MnIrAl2 (I4/mmm) | r2SCAN | Mn 3d orbital occupancy per atom: 5.8 | occupied Mn 3d band center relative to the Fermi level: -2.93 eV | Ir 5d orbital occupancy per atom: 8.2 | occupied Ir 5d band center relative to the Fermi level: -3.61 eV | Al 3p orbital occupancy per atom: 2.3 | occupied Al 3p band center relative to the Fermi level: -4.54 eV